First-principles data

Formula	System	Functional	Remark	Result
amorphous hydrogenated silicon-rich nitride (SiN:H) with 13 atomic percent hydrogen (simulation cell Si52N56H16)	reaction Si-N + HBr → Si-Br + H-N of one molecule with one Si-N bond, at one 1.78 Å bond picked for a low transition state, with the attacked Si bonded to 3 N and 1 Si, and the leaving N to 3 Si at angles of 103° and 113° to the bond, with the molecule beside it, before it reacts	r2SCAN+rVV10	the glass is a bond-switching model	distance from the attacked Si to the leaving N 1.79 Å; distance from the attacked Si to the molecule's Br 3.66 Å; distance from the molecule's Br to the transferred H 1.46 Å; distance from the leaving N to the transferred H 2.02 Å
Si4O5N2 glass	reaction Si-N + H2 → Si-H + H-N of one molecule with one Si-N bond, IS, molecule in place beside a typical 1.71 Å Si–N bond, Si site with 1 O and 3 N, leaving N bonded to 3 Si at 113° and 119° to the bond	r2SCAN+rVV10	a learned potential made the glass	distance from the attacked Si to the leaving N 1.71 Å; distance from the attacked Si to the molecule's attacking H 3.85 Å; distance from the molecule's attacking H to the transferred H 0.74 Å; distance from the leaving N to the transferred H 3.47 Å